First-principles data

[r2SCAN+D3(BJ)-ATM] hexagonal CdBaOPo [P63mc, no. 186]: hole conductivity effective mass (directional harmonic mean) = 0.260 m_0
[DFT-LDA] trigonal Al4AsSb3 [P3m1, no. 156]: hole conductivity effective mass (directional harmonic mean) = 0.231 m_0, Voigt–Reuss–Hill shear modulus = 33.06 GPa, Hill-averaged Young's modulus = 83.65 GPa, elastic modulus C11 = 107.4 GPa, elastic modulus C12 = 39.11 GPa
[GAM] Rb2TlInTe2 [Pm]: hole conductivity effective mass (directional harmonic mean) = 0.920 m_0
[rVV10] triclinic Tl2H2TeSe [P-1, no. 2] (remark: doubtful: it relaxed to a cell whose proportions differ from the given one's by over 8%): hole conductivity effective mass (directional harmonic mean) = 1.923 m_0, Voigt–Reuss–Hill shear modulus = 5.93 GPa, Hill-averaged Young's modulus = 14.92 GPa, maximum phonon frequency at Γ (simulation cell) = 4232 1/cm, enthalpy of mixing ΔH_mix from the P-1 end members TlHSe and TlHTe = 4.103 meV per atom, polycrystalline Poisson's ratio ν (Hill average) = 0.258
[GGA-PBEsol] tetragonal Sr5Se4Te [I4/m, no. 87]: hole conductivity effective mass (directional harmonic mean) = 0.392 m_0, Voigt–Reuss–Hill shear modulus = 27.31 GPa, Hill-averaged Young's modulus = 67.58 GPa, elastic modulus C11 = 92.77 GPa, elastic modulus C12 = 22.75 GPa
[GGA-PBEsol] Li5HF4 [R-3m]: hole conductivity effective mass (directional harmonic mean) = 1.479 m_0, Voigt–Reuss–Hill shear modulus = 49.53 GPa, Hill-averaged Young's modulus = 117.8 GPa, elastic modulus C11 = 135.8 GPa, elastic modulus C12 = 30.93 GPa
[GGA-PBEsol] Ga2Al2PSb3 [Cm]: hole conductivity effective mass (directional harmonic mean) = 0.135 m_0
[r2SCAN+SOC] triclinic InTlCa2Br5Cl [P1, no. 1] (remark: doubtful): hole conductivity effective mass (directional harmonic mean) = 2.821 m_0
[r²SCAN] tetragonal ZnAuAgCl4 [I-4, no. 82]: hole conductivity effective mass (directional harmonic mean) = 3.315 m_0, maximum phonon frequency at Γ (simulation cell) = 279.6 1/cm
[TASK] Zr4Rh4AsP3 [P-43m]: hole conductivity effective mass (directional harmonic mean) = 0.310 m_0
[DFT-LDA] tetragonal B2CS [I-42d, no. 122]: hole conductivity effective mass (directional harmonic mean) = 0.326 m_0
[HISS] Ag2Zn2In2TeSe5 [P1] (remark: doubtful): hole conductivity effective mass (directional harmonic mean) = 0.321 m_0
[r²SCAN] trigonal Zn2Cd6Se5Te3 [P3m1, no. 156]: hole conductivity effective mass (directional harmonic mean) = 0.316 m_0
[EV93] orthorhombic Sn2ZrHfO8 [Immm, no. 71]: hole conductivity effective mass (directional harmonic mean) = 1.841 m_0
[AM05] NaLi2O3 [R32]: hole conductivity effective mass (directional harmonic mean) = 2.281 m_0
[PBEsol+D3] rhombohedral Ag3Cs3P2 [R-3m, no. 166]: hole conductivity effective mass (directional harmonic mean) = 1.207 m_0